[DFT (r2SCAN)] MgO (space group Fm-3m), Co on Mg's site, net spin 1 μB at charge +2 and 0 μB at charge +1 (remark: the spin is unsure; a lower electronic state was found; this method missed its lab check): trap level E_t − E_v (2+/+) = 0.09 eV, trap depth E_c − E_t (2+/+) = 5.61 eV
[r2SCAN with HSE06 band edges] HfZrO4 (space group P-1), interstitial Au, an ordered alloy (remark: a lower state may be missing; spin-orbit coupling matters here, and is left out; less sure for a partly filled d or f shell; the carriers may be the host's own; an unsure finite-size correction; the host's gap may be too narrow): trap level E_t − E_v (3+/+) = 2.11 eV, trap depth E_c − E_t (3+/+) = 3.27 eV
[hybrid DFT (HSE06)] Al4Sb3As (space group P-43m), interstitial W, an ordered alloy (remark: a lower state may be missing; spin-orbit coupling matters here, and is left out; less sure for a partly filled d or f shell; this method missed its lab check): trap level E_t − E_v (2+/+) = 0.33 eV, trap depth E_c − E_t (2+/+) = 1.09 eV, trap level E_t − E_v (+/0) = 0.76 eV, trap depth E_c − E_t (+/0) = 0.66 eV
[HISS] low quartz (SiO2), C–vacancy defect pair (C_O–V_O), μ_tot(q = +2) = 0 μB, μ_tot(q = +1) = 1 μB (remark: an unsure charge correction; this method missed its lab check): trap level E_t − E_v (2+/+) = 1.66 eV, trap depth E_c − E_t (2+/+) = 7.31 eV
[r2SCAN with HSE06 band edges] alpha-TeO2 (space group P41212), Se on O's site (remark: the host's gap may be too narrow; the carriers probably lie mostly on the host's atoms): trap level E_t − E_v (0/2-) = 3.27 eV, trap depth E_c − E_t (0/2-) = 0.89 eV
[hybrid DFT (HSE06)] corundum (Al2O3), W interstitial, total magnetic moment 1 μB for q = +3 and 2 μB for q = +2, metastable configuration at q = +3 (remark: one charge is never the lowest (negative U); the same atoms are lower as another defect): trap level E_t − E_v (3+/2+) = 3.15 eV, trap depth E_c − E_t (3+/2+) = 4.97 eV
[DD-RSH-CAM] rhombohedral BaTiO3, Ni interstitial (remark: a lower state may be missing; less sure for a partly filled d or f shell; this method missed its lab check): trap level E_t − E_v (4+/3+) = 0.39 eV, trap depth E_c − E_t (4+/3+) = 4.80 eV, trap level E_t − E_v (3+/2+) = 1.52 eV, trap depth E_c − E_t (3+/2+) = 3.67 eV, trap level E_t − E_v (2+/+) = 3.33 eV, trap depth E_c − E_t (2+/+) = 1.87 eV
[HISS] diamond cubic Si (space group Fd-3m), Au–Se defect pair (Au_Si–Se_Si), μ_tot(q = +1) = 2 μB, μ_tot(q = 0) = 1 μB (remark: the spin is unsure; this method missed its lab check): trap level E_t − E_v (+/0) = 0.68 eV, trap depth E_c − E_t (+/0) = 0.74 eV
[DD-r2SCAN] monoclinic HfO2 (space group P2_1/c), Sr–Cu defect pair (Sr_Hf–Cu_i), lowest-energy configuration for each charge state (remark: not checked against measurements): trap level E_t − E_v (+/0) = 1.45 eV, pressure derivative of the (+1/0) level position above the valence-band maximum = 2 meV/GPa, shift per unit pressure of the (+1/0) trap depth measured from the conduction band edge, E_C − E_T = 5 meV/GPa
[DD-r2SCAN] tetragonal SrTiO3 (space group I4/mcm), Cr on the Ti site, μ_tot(q = +2) = 0 μB, μ_tot(q = +1) = 1 μB (remark: the same atoms are lower as another defect; depends on the cell's size; the host itself traps this carrier about as well; may include a distortion of the host itself): trap level E_t − E_v (2+/+) = 0.67 eV, trap depth E_c − E_t (2+/+) = 3.08 eV
[hybrid DFT (HSE06)] MgZn7Se8 (space group F-43m), Re on Mg's site, an ordered alloy (remark: spin-orbit coupling matters here, and is left out; less sure for a partly filled d or f shell; a charge may not be stable; the host's gap may be too narrow): trap level E_t − E_v (3+/2+) = 0.03 eV, trap depth E_c − E_t (3+/2+) = 2.46 eV
[hybrid DFT (HSE06)] BN (space group F-43m), Co on the B site, μ_tot(q = +1) = 1 μB, μ_tot(q = 0) = 2 μB: trap level E_t − E_v (+/0) = 1.01 eV, trap depth E_c − E_t (+/0) = 4.78 eV
[DFT (r2SCAN)] α-GaN, Cd–Zn defect pair (Cd_Ga–Zn_Ga), lowest-energy configuration for each charge state (remark: the pair may not be bound; its two charges lie on unlike sites or axes; not checked against measurements): trap level E_t − E_v (-/2-) = 0.98 eV, pressure derivative of the (-1/-2) level position above the valence-band maximum = 7 meV/GPa, shift per unit pressure of the (-1/-2) trap depth measured from the conduction band edge, E_C − E_T = 29 meV/GPa
[HISS] 3C-SiC (space group F-43m), F on the C site, μ_tot(q = +3) = 0 μB, μ_tot(q = +2) = 1 μB (remark: this method missed its lab check): trap level E_t − E_v (3+/2+) = 1.55 eV, trap depth E_c − E_t (3+/2+) = 1.20 eV
[DD-PBE0 on r2SCAN geometries] added iridium atom in amorphous SiOₓ at x = 1.75, averaged over cells with only the lowest-energy site of each counted (remark: not checked against measurements; the glass is a bond-switching model; a charge between them is left out, as it didn't stay on the guest): trap level E_t − E_v (3+/+) = 1.62 eV
[DD-r2SCAN] β-Si3N4 (space group P63/m), Al on Si's site next to a vacancy of N, on the N site with 3 Si neighbours at a mean 1.73 Å, net spin 0 μB at charge 0 and 1 μB at charge -1: trap level E_t − E_v (0/-) = 4.09 eV, trap depth E_c − E_t (0/-) = 2.86 eV